Simulation summary

Within RPBE + transition-state theory with a kT/h prefactor, V_O near the a-SiO2/a-InGaZnO4 interface, model 2 (1.8 Å into the amorphous SiO2 from interface 1, total charge 0, reaction: Si-Si + H2 → Si-H + H-Si) (remark: one path at one site in one model; not checked against measurements) is found to have a base-10 logarithm of the zero-point-corrected forward rate in s⁻¹ at 125 °C of -8.9, a base-10 logarithm of the zero-point-corrected forward rate in s⁻¹ at 400 °C of 0.3, a log10 k_−1 (k_−1 in s⁻¹, reverse step, ZPE-corrected) at 125 °C of -20.1 and a log10 k_−1 (k_−1 in s⁻¹, reverse step, ZPE-corrected) at 400 °C of -6.4.
a Si dangling bond (backed by two O and one Si) near the interface of SiO2 on Si(110) (1.4 Å into the amorphous SiO2 from interface 1, total charge 0, reaction: Si• + HCl → Si-Cl + H) was studied in HISS + transition-state theory with a kT/h prefactor (remark: one path at one site in one model; not checked against measurements), where its base-10 logarithm of the zero-point-corrected forward rate in s⁻¹ at 125 °C equals 4.5, its base-10 logarithm of the zero-point-corrected forward rate in s⁻¹ at 400 °C equals 8.2, its log10 k_−1 (k_−1 in s⁻¹, reverse step, ZPE-corrected) at 125 °C equals 0.9 and its log10 k_−1 (k_−1 in s⁻¹, reverse step, ZPE-corrected) at 400 °C equals 6.1.
Within r2SCAN + transition-state theory with a kT/h prefactor, a Si dangling bond (back-bonded to two Ge and one O) near the HfO2/SiO2/Si0.75Ge0.25(001) interface with Si0.75Ge0.25 strained to Si (0.4 Å into the Si0.75Ge0.25 from interface 4, the lower (001) face of Si0.75Ge0.25 against SiO2, total charge 0, reaction: Si-H + H2O → Si-OH + H2) (remark: one path at one site in one model; not checked against measurements) is found to have a base-10 logarithm of the zero-point-corrected forward rate in s⁻¹ at 125 °C of -15.8 and a base-10 logarithm of the zero-point-corrected forward rate in s⁻¹ at 400 °C of -3.9.
Within r2SCAN+rVV10 + transition-state theory with a kT/h prefactor, a threefold-coordinated As with a dangling bond, bonded to one As, one Ga and one In, near the interface of Al2O3 on the As-terminated In0.5Ga0.5As(001) surface (1.3 Å into the In0.5Ga0.5As from interface 1, the upper As-terminated (001) face of In0.5Ga0.5As against Al2O3, total charge 0, reaction: As-H + H2O → As-OH + H2) (remark: one path at one site in one model; an end point may not be fully relaxed; more than one step, with one saddle converged; not checked against measurements) is found to have a base-10 logarithm of the zero-point-corrected forward rate in s⁻¹ at 125 °C of -5.4 and a base-10 logarithm of the zero-point-corrected forward rate in s⁻¹ at 400 °C of 2.3.